Simulation summary

Y5Os4Si14 in No. 14, 189Os nuclear gamma resonance (NGR) spectrum by DFT-r2SCAN => mean isomer shift against a source of ¹⁸⁹Ir -0.13 mm/s